Calculated properties

Q: What does r²SCAN give for a Ga atom (bonded to 4 O; 3.85 Å from the defect) at an O vacancy holding one H (charge +1; as H on metal; the missing O was bonded to 1 In, 1 Ga and 1 Zn; nearest metals In at 2.1 Å, Zn at 2.4 Å, Ga at 3.3 Å, In at 3.5 Å and Zn at 3.7 Å) in InGaZnO₄ (amorphous, low density, 5.24 g/cm³) (remark: not checked against measurements; a learned potential made the glass; includes a lasting rearrangement of the glass; without the cell's charged background, about 0.2 eV higher per unit of positive charge; with the core hole its sign may differ)?
A: The initial-state ΔBE(Ga 1s) vs. the Ga mean in the defect-free film is 0.22 eV and the Ga 1s binding energy shift in the initial-state approximation, relative to the same atom without the defect is 0.10 eV.

Q: What does PBEsol ΔSCF on r²SCAN+rVV10 geometries give for a Ta atom (in Cl5Ta; bonded to 5 Cl, and to O of the surface) of reacted TaCl5 (inserted into a surface Si-O bond) on dried a-SiO₂ slab with a free OH coverage of 1.4 nm⁻² and strained Si exposed at the surface (surface concentration Γ = 0.69 nm⁻²) (remark: not checked against measurements; one small patch, and a learned potential made the glass; the surface is metastable, as it has a lower form; other products may be lower; less sure for a transition metal in a compound)?
A: The Ta 4f7/2 core-level shift with respect to Ta bound to 5 Cl atoms in gaseous TaCl₅ is -1.14 eV.

Task: estimate the HSE06 + Boltzmann transport with a constant mean free path result for Sr₂Pd₃P₃ in Immm (r2SCAN-relaxed structure, a < b < c) (remark: not checked against measurements).
Answer: relative resistivity change in a transverse magnetic field (orbital effect, averaged over three axes, B times mean free path of 100 T nm) 4.0 %, relative resistivity change in a transverse magnetic field (orbital effect, averaged over three axes, B times mean free path of 1000 T nm) 96 %, longitudinal orbital magnetoresistance Δρ/ρ at Bℓ = 100 T nm, averaged over three axes 1.9 % and longitudinal orbital magnetoresistance Δρ/ρ at Bℓ = 1000 T nm, averaged over three axes 38 %

Q: What does LDA give for polar orthorhombic (Pca21) HfO2 with Eu on 12.5% of the cation sites and compensating vacancies on 3.12% of the O sites (stress-free, one quasi-random Hf28Eu4O62 cell, single domain, axis 1 the long one and 3 along the polarization as counted from fluorite) (remark: not checked against measurements)?
A: The piezoelectric coefficient e33 is -0.92 C/m2, the piezoelectric coefficient e31 is 0.03 C/m2, the piezoelectric coefficient e32 is -1.01 C/m2, the piezoelectric coefficient e15 is 0.31 C/m2 and the piezoelectric coefficient e24 is 0.78 C/m2.

Q: What does rev-vdW-DF2 give for the band of the twist of CH2 bonded to two C (one mode per cell) at the reacting site after the step Si-H* + Si(nPr)(OMe)3 → Si-Si(nPr)(OMe)2* + MeOH on Si(100)-(2×1), with one H on each dimer atom (1.2 nm² cell) (remark: not checked against measurements; the product may have lower forms)?
A: The infrared intensity I⊥ (per cell, field perpendicular to the surface plane) is 0.0 km/mol.

Q: What does rev-vdW-DF2//r²SCAN+rVV10 give for the reaction hexyne → C6H9* + H* (by C-H scission; hexyne = 3-hexyne) on clean Ru(0001) (1.01 nm² of surface per supercell) (remark: not checked against measurements)?
A: The energy of the adsorbed products relative to the separated reactants, with surface annealing is -3.44 eV.

Task: estimate the harmonic transition-state theory on r²SCAN+rVV10//rev-vdW-DF2 result for *MoO₂Br₂ → *MoO₂Br + *Br on Mo(110) predosed with oxygen to 10.7 atoms nm⁻² (slab area 1.12 × 10⁻¹⁴ cm² per cell) (remark: the same calculation in rev-vdW-DF2 missed its lab check on clean surfaces' barriers; the layer rearranges into a higher form than its reference, and a lower one may exist; the layer has a lower arrangement that the search missed; the barrier may be too high, as the path starts above the reactants' lowest state).
Answer: log10(k_rev/s⁻¹) at 300 °C, per site at unit coverages 1.7

Q: What does r²SCAN+rVV10 give for the reaction N-Hf(NH2)(NEtMe)2* + NH3 → N-Hf(NH2)2(NEtMe)* + HNEtMe (co-reactant's ligand exchange; following N-H* + Hf(NEtMe)4 → N-Hf(NEtMe)3* + HNEtMe and then N-Hf(NEtMe)3* + NH3 → N-Hf(NH2)(NEtMe)2* + HNEtMe; the grafted Hf is bonded to one NH and one NH2 of the surface) on β-Si3N4(0001) with 6.0 NH2 and 6.0 NH per nm² (1.50 nm² cell)?
A: The q_Bader of the reacting Hf atom at the TS is 2.51 e and the q_Bader of the reacting H atom at the TS is 0.48 e.

Task: estimate the r²SCAN+rVV10 result for the reaction O-H* + HfCl4 → O-HfCl3* + HCl at a full inhibitor layer of pyrrole (bound by pyrrole + OH* → C4H4N* + H2O; 3.3 per nm²), less one molecule per cell, on a-HfO₂ with an OH site density of 6.7 sites/nm² (1.19 nm² of surface per supercell) (remark: not checked against measurements; one patch of a glass that a learned potential made).
Answer: ETS − E(separated reactants) -0.80 eV, activation energy from the adsorbed state 1.45 eV, change in transition-state energy on inhibition, inhibited minus uninhibited, most favourable site on each surface 0.85 eV, adsorbed-product state energy with respect to the isolated reactants -0.95 eV and ΔE_rxn (separated reactants → separated products) -0.74 eV

Task: estimate the r²SCAN result for a Ga atom (bonded to 4 O; 3.43 Å from the defect) at interstitial H (charge -1; as a hydroxyl; nearest metals Ga at 2.4 Å, Ga at 2.7 Å, Ga at 2.8 Å, Ga at 2.9 Å and Ga at 3.1 Å) in amorphous Ga2O3 (remark: such values missed their lab check; a learned potential made the glass; metals trap two of the electrons, and in HSE06 such forms are almost never as stable as charge +1).
Answer: C_Q (e²qQ/h) of ⁷¹Ga 22.8 MHz and electric-field-gradient (EFG) asymmetry η 0.09

Q: What does B2GP-PLYP-D3(BJ)//ωB97X-D3(BJ) give for dissociative electron capture by gaseous WCl₄(OH) to form the WCl₄⁻ anion and neutral OH (remark: not checked against measurements)?
A: The thermochemical threshold at 0 K is 1.51 eV.

Task: estimate the optB88-vdW//r²SCAN+rVV10 result for the reaction Ru(tmm)(CO)3 → Ru(tmm)(CO)2* + CO* (Ru(tmm)(CO)3 = tricarbonyl(trimethylenemethane)ruthenium) at a full inhibitor layer of acetylacetone (enol) (bound by Hacac → C5H7O2* + ½ H2; 2.7 per nm²), less one molecule per cell, on clean Cu(111) (1.48 nm² of surface per supercell) (remark: not checked against measurements; the inhibitors move aside, over an unknown barrier).
Answer: adsorbed-product state energy with respect to the isolated reactants -1.05 eV

Q: What does r²SCAN give for a freestanding 0.75-nm-thick (001)-oriented thin film of TiSi in Pnma (12 atomic layers thick, each surface Si/Ti-terminated and cut 1.13 Å above the underlying Si/Ti layer, T = 300 K, current in the [010] direction) (remark: not checked against measurements; very sensitive to the Fermi level)?
A: The ballistic conductance normalised to width is 2.76 G₀/nm, the ballistic conductance normalised to cross-sectional area is 0.285 ×10¹⁵ S/m², the conductance per unit cross section relative to bulk in the ballistic limit is 1.14 and the conductivity normalised by its bulk value at the same constant τ is 0.703.

Q: What does PBEsol + Landauer transport give for F at the Σ = 5 (310)[001] symmetric tilt grain boundary in bcc W (interstitial dopant, areal concentration 6.3×10¹⁸ m⁻²) (remark: the same calculation in r2SCAN missed its lab check on pure metals' clean boundaries; the solute changed the boundary's structure; may not be converged)?
A: The solute contribution to the specific grain boundary resistance is 0.52 fΩ m², the specific resistance is 1.55 fΩ m², the mean electron reflectance is 59.6 % and the Landauer conductance divided by cross-sectional area is 0.3838 ×10¹⁵ S/m².

Q: What does RPBE on rescaled rev-vdW-DF2 geometries give for Cu substituting for one Ir atom at a depth of 0.6 Å in Si-terminated IrSi(011) (b < a < c setting) (remark: the same calculation in rev-vdW-DF2 missed its lab check on pure metals)?
A: The substitutional formation energy E_form (Cu supplied by solid copper, Ir removed to solid iridium) is 0.67 eV and the impurity segregation energy, E(this site) − E(same site type 3.5 Å deep) is -0.04 eV.

Q: What does r²SCAN+rVV10 give for one triplet O2 molecule in hydrogenated a-SiCN containing 21 atom % H (Si₄₆N₃₂C₂₆H₂₈ supercell) (in the ring of 9 Si, 4 C and 5 N atoms forming one cell's bottleneck, centered 1.37 Å from the closest atom of the undeformed glass, with a closest contact of 1.74 Å between O and H) (remark: not checked against measurements; the glass is a bond-switching model; the search can miss sites where the gas takes an electron or reacts; for the intact gas, which may also react with the glass; another electronic state may be lower)?
A: The activation energy of permeability (peak of the lowest-barrier path across the glass, gas-phase reference) is 1.81 eV, the percolation barrier for diffusion through the glass, measured from the deepest site is 1.89 eV and the zero-point contribution to the permeation barrier is 0.05 eV.

Q: What does r²SCAN+rVV10 give for a 3-atom Cu cluster on TiN(111), with a full layer of NH in the places of the next N (lowest flat-lying form) (remark: a lower flat form between the capping groups may have been missed; an idealized termination)?
A: The d_min(Cu-Cu) in the cluster is 2.26 Å, the min. distance to a surface hydrogen atom is 2.17 Å, the Bader net charge on the supported cluster (positive = electron-deficient) is -0.38 e, the cluster net spin magnetic moment from Hirshfeld analysis is 0.0 Bohr magnetons and the adhesion energy of the cluster to the support, without cluster relaxation energy (positive = attractive) is 1.75 eV.